We ran PBEsol on ScAl3O6 (space group R3) (+2.4% uniaxial strain along [0001]) and found that its mean transverse strain is -0.457 %.
When Zn3SSe2 (space group P3m1, trigonal) (-0.5% uniaxial strain along [1-100]) is calculated with PBEsol, the mean transverse strain is 0.149 %.